Relaxed structures from a DFT study of an As vacancy near the interface of HfO2 on Ga-terminated GaAs(001)

They can include metastable forms and reference structures, such as a clean host or a free molecule. Learned potentials proposed many of the starting structures, and made any amorphous part.

A periodic cell (As39Ga48H2Hf38O87, charge -1), relaxed in r2SCAN:
214
Lattice="11.3358 0 0 0 11.3358 0 0.2078 -0.655 27.7449" pbc="T T T"
Ga 8.307 0.363 0.235
Ga 5.519 8.319 0.241
Ga 3.36 10.862 0.195
Ga 5.913 2.679 0.429
Ga 11.068 3.057 0.372
Ga 2.519 5.543 0.451
Ga 0.399 8.16 0.576
Ga 8.684 5.583 0.769
As 7.198 9.776 1.536
As 4.342 1.281 1.651
As 9.944 1.377 1.742
As 4.212 6.875 1.741
As 1.671 9.824 1.755
As 1.351 4.067 1.896
As 7.156 4.146 1.931
As 10.126 7.035 2.01
Ga 0.125 11.249 3.087
Ga 5.8 11.171 3.072
Ga 2.919 2.656 3.164
Ga 5.692 5.59 3.223
Ga 2.911 8.332 3.239
Ga 8.589 8.519 3.177
Ga 8.592 2.716 3.287
Ga 0.104 5.547 3.402
As 1.494 1.28 4.593
As 7.163 1.251 4.594
As 4.31 4.119 4.603
As 7.155 7.03 4.567
As 4.364 9.79 4.56
As 10.042 9.884 4.582
As 9.975 4.125 4.718
As 1.541 6.974 4.73
Ga 8.607 -0.094 6.048
Ga 5.768 2.705 6.003
Ga 8.522 5.586 6.039
Ga 0.076 8.435 6.043
Ga 5.756 8.409 6.032
Ga 2.922 11.176 5.997
Ga 0.092 2.689 6.068
Ga 2.946 5.529 6.101
As 4.374 1.249 7.377
As 9.946 7.026 7.4
As 7.177 9.818 7.443
As 10.005 1.295 7.502
As 1.507 4.103 7.456
As 7.15 4.134 7.471
As 4.367 6.983 7.477
As 1.499 9.818 7.483
Ga 2.989 2.649 8.787
Ga 11.35 5.573 8.762
Ga 5.77 -0.115 8.884
Ga 8.589 2.722 8.927
Ga 5.762 5.572 8.926
Ga 2.926 8.388 8.906
Ga 8.553 8.407 8.884
Ga 0.074 -0.119 8.953
As 4.326 4.081 10.234
As 1.448 6.905 10.186
As 1.581 1.328 10.251
As 7.147 1.304 10.349
As 10.01 4.201 10.268
As 7.181 7.003 10.339
As 4.358 9.823 10.316
As 9.948 9.779 10.338
Ga 0.573 3.192 11.538
Ga 2.513 5.129 11.549
Ga 11.338 8.217 11.646
Ga 2.956 -0.061 11.738
Ga 8.562 -0.109 11.816
Ga 5.692 2.729 11.756
Ga 8.638 5.617 11.757
Ga 5.709 8.37 11.783
As 10.298 1.531 12.845
As 4.154 6.767 12.886
As 1.493 9.665 12.873
As 7.15 4.21 13.131
As 4.183 1.497 13.273
As 10.175 6.75 13.282
As 7.076 9.765 13.355
Ga 11.184 10.944 14.041
Ga 8.644 2.624 14.207
Ga 2.795 8.167 14.314
Ga 5.484 5.477 14.452
Ga 0.784 5.236 14.641
Ga 5.957 0.381 14.668
Ga 8.836 8.392 14.663
O 7.598 1.256 14.857
Ga 2.861 3.248 14.852
O 9.854 9.936 14.906
O 1.706 6.836 15.082
O 4.227 4.42 15.382
H 3.408 9.11 15.392
O 0.589 -0.133 15.734
O 9.043 2.965 16.032
O 3.097 2.054 16.241
O 5.904 6.122 16.155
O 11.195 5.362 16.328
O 8.25 7.784 16.371
O 5.84 0.854 16.492
O 10.893 8.081 16.491
O 5.483 9.109 16.847
Hf 10.496 10.167 16.918
Hf 7.844 1.454 16.973
Hf 1.689 0.866 17.061
Hf 1.373 6.979 17.114
O 8.783 -0.198 17.169
O 0.752 2.711 17.191
O 3.445 7.249 17.219
O 3.382 -0.233 17.25
Hf 10.399 3.79 17.302
Hf 4.244 5.269 17.305
Hf 6.44 7.578 17.453
O 2.213 5.116 17.633
O 1.648 8.984 17.75
Hf 9.719 7.33 17.916
Hf 3.752 9.238 17.865
Hf 4.581 1.433 17.988
O 11.384 0.241 18.198
O 4.091 3.491 18.331
O 9.249 5.308 18.304
O 6.594 2.046 18.588
O 9.192 2.305 18.56
O 5.388 6.117 18.726
O 10.294 9.158 18.738
Hf 1.975 3.536 18.86
O 0.202 6.93 18.886
O 7.908 7.828 18.913
O 2.48 1.518 19.003
O 11.262 3.871 19.213
O 4.953 0.084 19.4
O 5.005 8.516 19.375
Hf 0.87 8.973 19.649
Hf 10.592 1.127 19.837
O 2.728 10.075 20.009
O 2.552 7.338 20.053
Hf 9.623 4.718 20.194
Hf 7.66 2.127 20.284
O 8.827 0.45 20.428
O 2.268 4.592 20.581
Hf 4.527 6.789 20.55
O 0.215 10.738 20.663
O 7.71 4.124 20.834
Hf 4.885 10.03 20.809
Hf 7.928 8.071 20.855
Hf 2.325 0.447 21.105
O 0.797 1.874 21.052
O 9.724 2.753 21.08
O 9.265 6.553 21.102
O 5.035 4.779 21.299
O 6.775 9.707 21.325
O 6.453 6.826 21.367
O 11.149 5.098 21.548
Hf 1.45 6.4 21.479
O 0.457 8.188 21.514
O 9.255 9.41 21.633
O 3.51 2.189 21.699
O 6.748 1.181 21.819
O 4.386 8.362 21.979
O 4.122 -0.085 22.198
Hf 3.399 4.076 22.219
Hf 8.082 -0.358 22.284
Hf 11.264 3.129 22.44
Hf 6.683 4.971 22.426
O 3.224 6.228 22.432
Hf 11.081 9.869 22.62
O 1.616 10.772 22.741
Hf 10.042 6.32 23.087
O 9.912 0.205 23.156
O 1.64 3.894 23.218
O 7.985 6.263 23.344
Hf 4.715 1.475 23.383
O 9.91 4.247 23.545
O 0.69 6.435 23.526
O 6.372 3.079 23.572
O 10.113 8.327 23.731
Hf 4.165 7.651 23.858
O 0.34 1.985 24.023
O 5.565 5.658 24.049
O 7.682 10.287 24.107
O 3.915 3.427 24.188
O 2.991 1.127 24.509
O 2.301 8.309 24.53
O 4.362 9.777 24.451
O 6.056 8.016 24.569
Hf 2.427 10.4 24.679
O 5.902 0.726 24.832
O 11.508 10.235 24.774
Hf 10.563 0.718 25.142
Hf 1.927 2.931 25.074
O 3.346 6.138 25.24
O 9.142 2.164 25.309
Hf 7.133 2.369 25.323
O 9.634 6.292 25.294
Hf 7.403 6.542 25.294
Hf 6.179 9.873 25.305
Hf 1.4 6.583 25.413
O 7.764 4.406 25.523
Hf 9.862 4.259 25.569
O 0.616 4.582 25.578
Hf 9.904 8.803 25.628
Hf 4.754 4.707 25.684
O 7.998 8.358 26.134
O 0.521 1.804 26.455
O 9.584 10.683 26.472
O 5.734 3.071 26.642
O 11.429 7.928 26.553
O 2.473 10.631 26.603
O 3.097 3.877 26.651
O 5.858 6.244 26.694
O 7.3 0.912 27.202
O 5.084 9.264 27.174
H 8.233 5.919 27.494
O 1.764 6.299 27.518
O 10.035 3.736 27.576

A periodic cell (As39Ga48H2Hf38O87, charge -1), relaxed in r2SCAN:
214
Lattice="11.3358 0 0 0 11.3358 0 0.2078 -0.655 27.7449" pbc="T T T"
Ga 8.313 0.371 0.239
Ga 5.519 8.32 0.242
Ga 3.375 10.879 0.214
Ga 5.931 2.701 0.444
Ga 11.08 3.063 0.377
Ga 2.528 5.547 0.457
Ga 0.419 8.176 0.58
Ga 8.7 5.6 0.775
As 7.201 9.795 1.543
As 4.361 1.306 1.662
As 9.952 1.39 1.751
As 4.217 6.892 1.759
As 1.683 9.847 1.765
As 1.363 4.086 1.908
As 7.17 4.175 1.945
As 10.139 7.064 2.011
Ga 0.151 -0.049 3.107
Ga 5.82 11.206 3.088
Ga 2.948 2.692 3.176
Ga 5.714 5.624 3.243
Ga 8.608 8.553 3.184
Ga 8.608 2.744 3.3
Ga 2.927 8.365 3.257
Ga 0.124 5.589 3.406
As 1.535 1.321 4.61
As 7.17 1.295 4.622
As 4.335 4.152 4.628
As 7.183 7.066 4.583
As 4.381 9.836 4.571
As 10.055 9.928 4.593
As 10.006 4.157 4.716
As 1.549 7.02 4.753
Ga 2.974 -0.098 6.033
Ga 8.564 5.616 6.045
Ga 5.782 8.462 6.032
Ga 8.63 -0.042 6.068
Ga 0.138 2.747 6.074
Ga 5.786 2.751 6.06
Ga 2.962 5.567 6.111
Ga 0.095 8.505 6.069
As 9.971 7.071 7.406
As 4.403 1.305 7.472
As 10.05 1.36 7.5
As 1.537 4.15 7.491
As 7.216 4.17 7.503
As 4.386 7.038 7.46
As 1.514 9.92 7.503
As 7.187 9.877 7.456
Ga 11.391 5.649 8.781
Ga 2.972 2.689 8.881
Ga 5.795 5.627 8.885
Ga 2.943 8.464 8.864
Ga 8.564 8.455 8.869
Ga 0.1 -0.003 9.003
Ga 5.87 -0.034 8.976
Ga 8.689 2.773 8.977
As 4.402 4.148 10.216
As 1.523 6.985 10.177
As 10.098 4.282 10.323
As 7.151 7.08 10.322
As 9.954 9.838 10.29
As 4.339 9.899 10.305
As 1.493 1.5 10.432
As 7.381 1.292 10.475
Ga 5.871 2.821 11.645
Ga 2.642 5.255 11.555
Ga 11.4 8.361 11.562
Ga 2.84 -0.084 11.72
Ga 8.609 5.676 11.694
Ga 0.703 3.56 11.765
Ga 5.625 8.41 11.759
Ga 8.801 -0.193 12.101
As 4.113 6.835 12.921
As 1.36 9.788 12.994
As 4.464 1.364 13.051
As 7.21 4.259 13.136
As 9.987 7.036 13.155
As 7.009 9.739 13.328
Ga 10.711 -0.32 13.908
As 11.343 3.175 14.051
Ga 8.854 2.858 14.335
Ga 2.593 8.115 14.32
Ga 5.503 5.515 14.418
Ga 6.225 0.414 14.57
Ga 11.36 5.628 14.617
Ga 3.585 2.775 14.724
Ga 8.604 8.417 14.669
O 7.862 1.319 14.814
O 1.548 6.691 15.046
O 9.651 9.901 14.99
O 4.228 4.374 15.267
H 3.202 8.981 15.456
O 0.285 0.042 15.616
O 8.818 3.174 16.214
O 5.857 6.071 16.151
O 5.838 1.008 16.331
O 3.082 2.046 16.252
O 8.191 7.699 16.353
O 10.904 5.589 16.489
O 10.926 8.151 16.465
O 5.469 9.065 16.794
Hf 1.547 0.871 16.937
Hf 10.393 10.175 16.905
Hf 7.806 1.513 17.009
O 3.253 -0.252 17.055
Hf 1.392 6.982 17.122
O 8.706 -0.156 17.23
O 3.453 7.199 17.196
O 0.702 2.706 17.254
Hf 4.183 5.223 17.259
Hf 10.351 3.827 17.368
Hf 6.367 7.523 17.489
O 2.149 5.078 17.631
Hf 9.733 7.25 17.811
O 1.694 8.955 17.775
Hf 3.778 9.32 17.841
Hf 4.501 1.345 17.897
O 11.393 0.189 18.192
O 4.056 3.43 18.276
O 9.178 5.282 18.397
O 6.51 1.906 18.646
O 9.159 2.3 18.598
O 5.335 5.993 18.705
O 10.246 9.118 18.704
O 2.496 1.456 18.937
Hf 1.966 3.484 18.87
O 0.211 6.946 18.875
O 7.911 7.746 18.87
O 4.88 -0.282 19.042
O 11.232 3.88 19.244
O 5.034 8.396 19.324
Hf 0.816 8.957 19.615
Hf 10.578 1.11 19.835
O 2.564 7.279 20.05
O 2.695 10.039 20.029
Hf 9.596 4.696 20.25
Hf 7.636 2.091 20.303
O 8.819 0.43 20.444
Hf 4.518 6.716 20.518
O 2.265 4.558 20.586
Hf 4.857 9.94 20.748
O 0.181 10.731 20.669
Hf 7.926 8.038 20.802
O 7.691 4.075 20.863
O 0.806 1.877 21.003
Hf 2.296 0.407 21.108
O 9.722 2.713 21.113
O 9.25 6.531 21.143
O 6.767 9.685 21.248
O 5.033 4.738 21.308
O 6.459 6.789 21.344
Hf 1.449 6.387 21.473
O 0.463 8.18 21.503
O 11.151 5.087 21.568
O 9.242 9.371 21.627
O 3.483 2.167 21.699
O 6.709 1.134 21.815
O 4.391 8.327 21.941
O 4.161 -0.086 22.076
Hf 3.392 4.052 22.23
Hf 8.064 -0.412 22.272
Hf 11.273 3.112 22.439
Hf 6.679 4.959 22.438
O 3.22 6.203 22.435
Hf 11.072 9.843 22.619
O 1.621 10.739 22.737
Hf 10.04 6.306 23.108
O 9.885 0.159 23.173
O 1.64 3.879 23.238
Hf 4.736 1.444 23.352
O 7.977 6.241 23.37
O 0.69 6.435 23.533
O 6.376 3.046 23.568
O 9.921 4.226 23.553
O 10.11 8.317 23.74
Hf 4.151 7.629 23.84
O 0.351 1.946 24.007
O 5.557 5.631 24.051
O 7.638 10.232 24.081
O 3.922 3.393 24.193
O 4.352 9.782 24.39
O 3 1.094 24.473
O 2.31 8.296 24.543
O 6.018 7.986 24.599
Hf 2.413 10.386 24.692
O 5.899 0.711 24.835
O 11.517 10.224 24.778
Hf 10.558 0.702 25.139
Hf 1.933 2.904 25.075
O 3.342 6.12 25.232
O 9.144 2.151 25.309
Hf 7.132 2.355 25.331
O 9.642 6.274 25.304
Hf 7.397 6.523 25.312
Hf 6.141 9.861 25.291
Hf 1.398 6.562 25.419
O 7.767 4.388 25.533
Hf 9.865 4.242 25.577
O 0.622 4.562 25.584
Hf 9.9 8.786 25.638
Hf 4.747 4.691 25.688
O 8 8.333 26.139
O 0.519 1.798 26.453
O 9.575 10.672 26.467
O 5.732 3.065 26.646
O 11.435 7.923 26.557
O 2.502 10.641 26.609
O 3.094 3.868 26.656
O 5.85 6.225 26.709
O 7.32 0.939 27.214
O 5.083 9.267 27.17
H 8.241 5.924 27.493
O 1.777 6.306 27.524
O 10.044 3.741 27.587

A periodic cell (As39Ga48H2Hf38O87, net moment 1 μB), relaxed in r2SCAN:
214
Lattice="11.3358 0 0 0 11.3358 0 0.2078 -0.655 27.7449" pbc="T T T"
Ga 8.298 0.367 0.237
Ga 5.503 8.32 0.249
Ga 3.362 10.866 0.215
Ga 5.912 2.691 0.446
Ga 11.061 3.054 0.383
Ga 2.507 5.543 0.463
Ga 0.398 8.168 0.577
Ga 8.678 5.592 0.769
As 7.182 9.787 1.532
As 4.339 1.292 1.654
As 9.93 1.38 1.745
As 4.196 6.885 1.749
As 1.663 9.835 1.758
As 1.337 4.073 1.901
As 7.148 4.167 1.937
As 10.113 7.055 2.001
Ga 0.116 -0.073 3.093
Ga 5.793 11.186 3.076
Ga 2.915 2.67 3.164
Ga 5.685 5.609 3.232
Ga 2.899 8.348 3.248
Ga 8.578 8.538 3.174
Ga 8.584 2.732 3.29
Ga 0.09 5.569 3.394
As 1.488 1.301 4.589
As 7.148 1.273 4.596
As 4.297 4.137 4.602
As 7.148 7.055 4.569
As 4.353 9.816 4.56
As 10.029 9.899 4.583
As 9.967 4.152 4.71
As 1.524 6.99 4.73
Ga 2.911 -0.135 5.999
Ga 8.598 -0.068 6.042
Ga 5.756 2.732 6.007
Ga 8.518 5.612 6.038
Ga 5.742 8.432 6.025
Ga 0.062 8.454 6.046
Ga 0.099 2.733 6.052
Ga 2.929 5.544 6.096
As 4.342 1.296 7.385
As 9.951 7.033 7.416
As 7.162 9.841 7.434
As 10.005 1.347 7.467
As 1.5 4.132 7.472
As 7.14 4.17 7.465
As 4.344 7.008 7.463
As 1.485 9.844 7.478
Ga 2.979 2.698 8.829
Ga 11.362 5.598 8.804
Ga 5.747 -0.078 8.852
Ga 0.08 -0.039 8.912
Ga 8.618 2.782 8.899
Ga 5.728 5.593 8.906
Ga 2.878 8.379 8.893
Ga 8.548 8.43 8.863
As 7.17 1.334 10.276
As 1.519 1.415 10.284
As 4.278 4.178 10.275
As 10.065 4.184 10.31
As 1.47 6.894 10.261
As 7.149 7.037 10.322
As 4.333 9.83 10.273
As 9.925 9.871 10.264
Ga 11.356 8.371 11.527
Ga 2.837 -0.117 11.625
Ga 5.778 2.825 11.619
Ga 8.575 5.559 11.661
Ga 8.539 -0.062 11.79
Ga 0.575 3.214 11.806
Ga 2.544 5.187 11.823
Ga 5.644 8.379 11.76
As 10.242 1.522 12.797
As 1.46 9.692 12.933
As 4.389 1.354 13.049
As 4.185 6.844 12.981
As 7.18 4.212 13.138
As 9.835 7.144 13.085
As 6.95 9.85 13.264
Ga 11.091 10.976 14.024
Ga 8.664 2.611 14.216
Ga 2.81 8.235 14.394
Ga 5.594 5.553 14.456
Ga 6.029 0.352 14.642
Ga 8.524 8.623 14.637
Ga 3.711 2.79 14.769
O 7.637 1.245 14.897
O 9.756 9.991 14.924
Ga 11.161 6.774 14.983
O 1.665 6.931 15.188
O 4.382 4.364 15.338
H 3.406 9.195 15.458
O 0.509 -0.1 15.719
O 9.016 3.004 16.046
O 5.993 6.082 16.198
O 3.111 2.099 16.28
O 5.772 0.975 16.416
O 10.904 5.613 16.45
O 8.267 7.838 16.353
O 10.984 8.117 16.377
O 5.566 9.143 16.829
Hf 10.399 10.223 16.907
Hf 1.612 0.921 17.016
Hf 7.802 1.504 17.001
O 3.302 -0.201 17.119
O 0.733 2.781 17.124
O 8.7 -0.162 17.217
O 3.621 7.218 17.224
Hf 10.364 3.826 17.315
Hf 4.323 5.203 17.312
Hf 1.595 6.984 17.272
Hf 6.421 7.569 17.515
O 2.273 5.093 17.654
Hf 9.774 7.243 17.828
O 1.797 8.962 17.808
Hf 3.876 9.385 17.873
Hf 4.534 1.375 17.974
O 11.338 0.282 18.168
O 4.113 3.44 18.345
O 9.204 5.295 18.376
O 9.152 2.358 18.561
O 10.337 9.122 18.626
O 6.531 1.925 18.655
O 5.436 6.004 18.752
Hf 1.984 3.52 18.883
O 0.239 6.955 18.876
O 7.977 7.756 18.884
O 2.465 1.494 18.961
O 4.902 -0.269 19.103
O 11.26 3.849 19.207
O 5.081 8.412 19.352
Hf 0.887 8.982 19.645
Hf 10.587 1.137 19.853
O 2.57 7.271 20.013
O 2.72 10.056 20.068
Hf 9.609 4.686 20.234
Hf 7.647 2.106 20.314
O 8.826 0.441 20.418
Hf 4.546 6.72 20.541
O 2.279 4.564 20.586
O 0.203 10.741 20.645
Hf 7.935 8.03 20.828
Hf 4.873 9.946 20.808
O 7.706 4.093 20.865
O 0.805 1.877 21.043
O 9.728 2.724 21.099
O 9.267 6.524 21.135
Hf 2.301 0.422 21.154
O 5.041 4.74 21.318
O 6.78 9.675 21.285
O 6.465 6.79 21.368
O 11.163 5.077 21.549
Hf 1.452 6.384 21.476
O 0.495 8.193 21.499
O 9.262 9.379 21.603
O 3.492 2.172 21.704
O 6.73 1.137 21.811
O 4.383 8.323 21.952
O 4.165 -0.08 22.12
Hf 8.078 -0.401 22.273
Hf 3.404 4.054 22.251
O 3.223 6.206 22.427
Hf 11.272 3.113 22.461
Hf 6.684 4.942 22.462
Hf 11.072 9.845 22.625
O 1.616 10.743 22.749
Hf 10.037 6.297 23.11
O 9.9 0.169 23.153
O 1.641 3.88 23.237
Hf 4.729 1.453 23.391
O 7.976 6.243 23.368
O 9.91 4.226 23.547
O 0.69 6.431 23.519
O 6.37 3.036 23.571
O 10.108 8.315 23.726
Hf 4.146 7.624 23.86
O 0.354 1.945 24.017
O 5.55 5.623 24.058
O 7.65 10.243 24.077
O 3.918 3.393 24.203
O 4.35 9.767 24.409
O 2.996 1.094 24.491
O 2.298 8.292 24.543
O 6.024 7.981 24.585
Hf 2.415 10.377 24.705
O 5.9 0.7 24.843
O 11.504 10.219 24.773
Hf 1.928 2.906 25.09
Hf 10.56 0.702 25.152
O 3.332 6.12 25.232
O 9.144 2.148 25.301
Hf 7.132 2.347 25.346
O 9.641 6.273 25.297
Hf 7.396 6.522 25.317
Hf 6.155 9.847 25.296
Hf 1.385 6.561 25.421
O 7.761 4.383 25.523
Hf 9.857 4.238 25.581
O 0.611 4.558 25.575
Hf 9.896 8.791 25.629
Hf 4.743 4.695 25.708
O 7.991 8.343 26.125
O 0.512 1.793 26.457
O 11.424 7.924 26.549
O 9.566 10.672 26.463
O 5.723 3.064 26.646
O 2.479 10.632 26.615
O 3.083 3.868 26.659
O 5.844 6.228 26.706
O 7.312 0.944 27.206
O 5.071 9.26 27.161
H 8.232 5.915 27.471
O 1.753 6.295 27.516
O 10.026 3.731 27.581

A periodic cell (As39Ga48H2Hf38O87, net moment 1 μB), relaxed in r2SCAN:
214
Lattice="11.3358 0 0 0 11.3358 0 0.2078 -0.655 27.7449" pbc="T T T"
Ga 8.296 0.363 0.237
Ga 3.361 10.861 0.218
Ga 5.503 8.316 0.251
Ga 5.91 2.686 0.448
Ga 11.063 3.049 0.384
Ga 2.508 5.541 0.461
Ga 0.399 8.162 0.577
Ga 8.68 5.585 0.775
As 7.188 9.777 1.53
As 4.344 1.282 1.658
As 9.935 1.37 1.743
As 4.202 6.874 1.749
As 1.668 9.823 1.762
As 1.345 4.064 1.898
As 7.153 4.154 1.94
As 10.121 7.044 2.004
Ga 5.801 11.173 3.077
Ga 0.122 11.252 3.094
Ga 2.92 2.66 3.165
Ga 5.689 5.595 3.233
Ga 2.905 8.334 3.25
Ga 8.584 8.527 3.175
Ga 8.591 2.718 3.292
Ga 0.099 5.556 3.395
As 1.496 1.288 4.588
As 7.159 1.254 4.598
As 4.306 4.12 4.604
As 7.156 7.04 4.567
As 4.364 9.8 4.559
As 10.036 9.885 4.584
As 9.978 4.136 4.709
As 1.534 6.974 4.733
Ga 8.609 -0.086 6.048
Ga 5.764 2.709 6.008
Ga 8.527 5.594 6.034
Ga 0.071 8.439 6.045
Ga 5.752 8.415 6.027
Ga 2.922 11.186 5.995
Ga 0.109 2.717 6.054
Ga 2.941 5.527 6.099
As 4.355 1.269 7.389
As 9.961 7.013 7.412
As 7.173 9.82 7.439
As 10.02 1.327 7.471
As 1.515 4.111 7.475
As 7.154 4.145 7.458
As 4.359 6.988 7.466
As 1.5 9.828 7.471
Ga 2.993 2.671 8.832
Ga 11.374 5.58 8.799
Ga 0.104 -0.057 8.912
Ga 5.758 -0.106 8.864
Ga 8.628 2.759 8.899
Ga 5.744 5.562 8.9
Ga 2.891 8.367 8.888
Ga 8.559 8.405 8.864
As 1.485 6.883 10.249
As 7.179 1.314 10.281
As 1.542 1.388 10.297
As 4.295 4.152 10.274
As 10.088 4.156 10.302
As 7.167 6.996 10.32
As 4.345 9.796 10.29
As 9.95 9.845 10.254
Ga 11.38 8.353 11.528
Ga 2.859 -0.142 11.65
Ga 5.786 2.801 11.635
Ga 8.608 5.527 11.658
Ga 8.567 -0.092 11.771
Ga 0.61 3.213 11.804
Ga 2.541 5.157 11.794
Ga 5.632 8.296 11.76
As 10.267 1.5 12.783
As 1.479 9.664 12.95
As 4.185 6.755 13.011
As 4.394 1.355 13.075
As 7.212 4.181 13.134
As 9.878 7.108 13.089
As 6.992 9.754 13.224
Ga 11.105 10.959 14.022
Ga 8.676 2.559 14.204
Ga 2.844 8.206 14.401
Ga 6.102 0.301 14.489
Ga 5.642 5.49 14.492
Ga 8.562 8.588 14.627
O 7.676 1.158 14.908
O 9.754 9.991 14.921
Ga 11.19 6.774 15.002
Ga 4.22 2.482 15.14
O 1.691 6.928 15.223
H 3.46 9.182 15.442
O 4.618 4.229 15.474
O 0.493 -0.091 15.726
O 8.982 3.018 16.033
O 5.604 1.355 16.244
O 6.002 6.163 16.193
O 8.287 7.869 16.366
O 11 8.129 16.383
O 3.038 2.226 16.452
O 10.888 5.623 16.465
O 5.588 9.214 16.841
Hf 10.365 10.241 16.905
Hf 1.597 0.923 17.026
Hf 7.782 1.552 16.991
O 3.325 -0.156 17.087
O 8.67 -0.121 17.222
O 0.667 2.76 17.164
O 3.653 7.24 17.241
Hf 10.332 3.842 17.321
Hf 4.359 5.213 17.336
Hf 1.628 7.006 17.299
Hf 6.425 7.617 17.519
O 2.299 5.101 17.638
Hf 9.782 7.253 17.826
O 1.815 8.991 17.812
Hf 3.888 9.427 17.872
Hf 4.488 1.429 18.037
O 11.331 0.275 18.178
O 9.182 5.315 18.383
O 9.124 2.377 18.546
O 4.133 3.48 18.45
O 6.519 1.89 18.642
O 10.333 9.138 18.62
O 5.47 6.028 18.762
Hf 1.972 3.536 18.855
O 0.248 6.978 18.887
O 7.983 7.779 18.888
O 2.461 1.498 18.995
O 4.891 -0.257 19.097
O 11.246 3.893 19.205
O 5.083 8.435 19.352
Hf 0.879 9.009 19.64
Hf 10.584 1.141 19.857
O 2.576 7.271 19.997
O 2.715 10.075 20.076
Hf 9.598 4.705 20.238
Hf 7.642 2.113 20.308
O 8.821 0.451 20.415
Hf 4.55 6.734 20.539
O 2.252 4.565 20.577
O 0.192 10.755 20.652
Hf 7.931 8.044 20.831
Hf 4.867 9.957 20.816
O 7.692 4.098 20.862
O 0.789 1.883 21.05
O 9.718 2.736 21.087
O 9.263 6.541 21.142
Hf 2.295 0.438 21.165
O 5.031 4.754 21.319
O 6.774 9.692 21.286
O 6.463 6.803 21.376
Hf 1.442 6.397 21.459
O 0.503 8.214 21.492
O 11.15 5.089 21.556
O 9.257 9.393 21.605
O 3.488 2.178 21.703
O 6.729 1.153 21.807
O 4.377 8.333 21.951
O 4.164 -0.068 22.127
Hf 3.385 4.064 22.233
Hf 8.075 -0.389 22.277
O 3.21 6.217 22.416
Hf 11.261 3.123 22.462
Hf 6.674 4.948 22.464
Hf 11.067 9.852 22.63
O 1.611 10.751 22.756
Hf 10.033 6.3 23.116
O 9.896 0.177 23.156
O 1.632 3.886 23.234
Hf 4.722 1.469 23.397
O 7.971 6.241 23.371
O 0.686 6.442 23.514
O 6.365 3.044 23.579
O 9.898 4.228 23.551
O 10.102 8.32 23.726
Hf 4.14 7.627 23.861
O 0.345 1.952 24.016
O 5.543 5.632 24.057
O 7.642 10.25 24.076
O 3.909 3.403 24.191
O 4.345 9.771 24.411
O 2.99 1.102 24.495
O 2.295 8.297 24.546
O 6.019 7.986 24.583
Hf 2.411 10.381 24.71
O 5.894 0.706 24.843
O 11.499 10.222 24.776
Hf 1.921 2.911 25.087
Hf 10.557 0.707 25.156
O 3.328 6.122 25.226
O 9.14 2.151 25.307
O 9.636 6.278 25.3
Hf 7.39 6.526 25.317
Hf 6.15 9.851 25.298
Hf 7.128 2.349 25.351
Hf 1.381 6.563 25.419
O 7.756 4.386 25.528
Hf 9.85 4.241 25.586
O 0.605 4.563 25.573
Hf 9.894 8.791 25.631
Hf 4.739 4.695 25.703
O 7.986 8.346 26.122
O 0.512 1.794 26.455
O 9.563 10.672 26.462
O 5.718 3.064 26.649
O 11.423 7.923 26.551
O 2.479 10.634 26.62
O 3.079 3.869 26.652
O 5.839 6.228 26.703
O 7.308 0.938 27.204
O 5.07 9.257 27.163
H 8.231 5.909 27.479
O 1.755 6.292 27.513
O 10.028 3.727 27.583
